When an O atom (neighbours In at 2.09 Å (which has 4 O), In at 2.17 Å (6 O), In at 2.24 Å (6 O), In at 2.31 Å (6 O)) in amorphous indium zinc oxide with an atomic In:Zn ratio of 2:1 (sample 1, generated by quenching, no defect introduced, smeared by 1 eV, energy axis anchored to the peak position measured for ZnO) is calculated with r2SCAN with half a core hole (remark: such values missed their lab check; a learned potential made the glass), the oxygen K-edge XAS onset (0.25 Mb cross-section threshold) is 531.35 eV, the centroid energy of the O K-edge absorption spectrum between 528 and 548 eV is 538.29 eV, the 1st peak energy in O K-XANES (of 2 peaks) is 533.4 eV and the O K-edge XAS peak position (peak 2 of 2) is 538.7 eV.
When an O atom (neighbours Ga at 1.80 Å (which has 5 O), Zn at 2.00 Å (5 O), In at 2.12 Å (5 O); 3.04 Å from the defect) at an O vacancy (charge +2; the missing O was bonded to 2 Ga and 1 Zn; nearest metals Ga at 1.9 Å, Zn at 2.1 Å, Ga at 2.6 Å, Ga at 3.2 Å and Zn at 3.3 Å) in amorphous indium gallium zinc oxide with an atomic ratio of In:Ga:Zn = 1:3:2 (smeared by 1 eV, energy axis anchored to the peak position measured for ZnO) is calculated with r2SCAN with a full core hole (remark: such values missed their lab check; a learned potential made the glass), the oxygen K-edge XAS onset (0.25 Mb cross-section threshold) is 531.51 eV, the centroid energy of the O K-edge absorption spectrum between 528 and 548 eV is 538.39 eV, the 1st peak energy in O K-XANES (of 2 peaks) is 535.2 eV and the O K-edge XAS peak position (peak 2 of 2) is 539.3 eV.
We ran LAK with a full core hole on r2SCAN geometries on an O atom (neighbours Ga at 1.88 Å (which has 5 O), Ga at 2.00 Å (5 O), In at 2.17 Å (6 O)) in amorphous indium gallium zinc oxide with an atomic ratio of In:Ga:Zn = 3:1:1 (sample 5, generated by quenching, no defect introduced, smeared by 1 eV, energy axis anchored to the peak position measured for ZnO) (remark: such values missed their lab check; a learned potential made the glass) and found that its oxygen K-edge XAS onset (0.25 Mb cross-section threshold) is 531.90 eV, its centroid energy of the O K-edge absorption spectrum between 528 and 548 eV is 538.12 eV, its 1st peak energy in O K-XANES (of 2 peaks) is 534.1 eV and its O K-edge XAS peak position (peak 2 of 2) is 538.2 eV.
When an O atom (of a hydroxyl; neighbours In at 2.16 Å (which has 6 O), In at 2.20 Å (5 O), Ga at 2.26 Å (6 O); H at 0.989 Å; 0.99 Å from the defect) at interstitial H (charge +1; as a hydroxyl; nearest metals Ga at 2.3 Å, In at 2.5 Å, In at 2.5 Å, Ga at 2.7 Å and Ga at 2.9 Å) in amorphous In-Ga oxide (In:Ga = 1:2) (1 eV broadening, energy scale calibrated to ZnO's measured peak) is calculated with r2SCAN with a full core hole (remark: such values missed their lab check; a learned potential made the glass), the oxygen K-edge XAS onset (0.25 Mb cross-section threshold) is 533.31 eV, the centroid energy of the O K-edge absorption spectrum between 528 and 548 eV is 539.35 eV, the 1st peak energy in O K-XANES (of 2 peaks) is 537.4 eV and the O K-edge XAS peak position (peak 2 of 2) is 540.1 eV.
We ran r2SCAN with half a core hole on an O atom (neighbours Zn at 1.98 Å (which has 4 O), Zn at 1.99 Å (5 O), In at 2.12 Å (6 O), In at 2.26 Å (5 O)) in amorphous indium gallium zinc oxide with an atomic ratio of In:Ga:Zn = 3:1:2 (sample 6, generated by quenching, no defect introduced, smeared by 1 eV, energy axis anchored to the peak position measured for ZnO) (remark: such values missed their lab check; a learned potential made the glass) and found that its oxygen K-edge XAS onset (0.25 Mb cross-section threshold) is 531.77 eV, its centroid energy of the O K-edge absorption spectrum between 528 and 548 eV is 538.54 eV, its 1st peak energy in O K-XANES (of 3 peaks) is 535.3 eV, its O K-edge XAS peak position (peak 2 of 3) is 537.1 eV and its O K-edge absorption peak energy (3rd of 3 peaks) is 543.0 eV.
We ran r2SCAN with half a core hole on an O atom (of a hydroxyl; neighbours Ga at 1.87 Å (which has 4 O), Ga at 1.99 Å (5 O); H at 0.969 Å; 0.97 Å from the defect) at interstitial H (charge +1; as a hydroxyl; nearest metals Ga at 2.4 Å, Ga at 2.5 Å, Ga at 2.6 Å, Ga at 3.0 Å and Ga at 3.4 Å) in amorphous indium gallium oxide with an atomic In:Ga ratio of 1:5 (smeared by 1 eV, energy axis anchored to the peak position measured for ZnO) (remark: such values missed their lab check; a learned potential made the glass) and found that its oxygen K-edge XAS onset (0.25 Mb cross-section threshold) is 534.47 eV, its centroid energy of the O K-edge absorption spectrum between 528 and 548 eV is 540.67 eV, its 1st peak energy in O K-XANES (of 3 peaks) is 537.1 eV, its O K-edge XAS peak position (peak 2 of 3) is 541.0 eV and its O K-edge absorption peak energy (3rd of 3 peaks) is 543.3 eV.
When an O atom (of a hydroxyl; neighbours Ga at 1.97 Å (which has 5 O), Ga at 1.97 Å (5 O); H at 0.974 Å; 0.97 Å from the defect) at interstitial H (charge +1; as a hydroxyl; nearest metals Ga at 2.4 Å, Ga at 2.5 Å, Ga at 2.9 Å, Ga at 2.9 Å and In at 3.4 Å) in amorphous indium gallium zinc oxide with an atomic ratio of In:Ga:Zn = 2:3:1 (smeared by 1 eV, energy axis anchored to the peak position measured for ZnO) is calculated with r2SCAN with a full core hole (remark: such values missed their lab check; a learned potential made the glass), the oxygen K-edge XAS onset (0.25 Mb cross-section threshold) is 533.97 eV, the centroid energy of the O K-edge absorption spectrum between 528 and 548 eV is 539.68 eV, the 1st peak energy in O K-XANES (of 3 peaks) is 535.9 eV, the O K-edge XAS peak position (peak 2 of 3) is 538.8 eV and the O K-edge absorption peak energy (3rd of 3 peaks) is 541.6 eV.
We ran LAK with a full core hole on r2SCAN geometries on an O atom (neighbours Zn at 1.93 Å (which has 4 O), Zn at 1.94 Å (4 O), Zn at 1.99 Å (4 O), Zn at 2.00 Å (4 O)) in amorphous indium zinc oxide with an atomic In:Zn ratio of 1:2 (sample 6, generated by quenching, no defect introduced, smeared by 1 eV, energy axis anchored to the peak position measured for ZnO) (remark: such values missed their lab check; a learned potential made the glass) and found that its oxygen K-edge XAS onset (0.25 Mb cross-section threshold) is 532.36 eV, its centroid energy of the O K-edge absorption spectrum between 528 and 548 eV is 538.66 eV, its 1st peak energy in O K-XANES (of 2 peaks) is 534.4 eV and its O K-edge XAS peak position (peak 2 of 2) is 536.4 eV.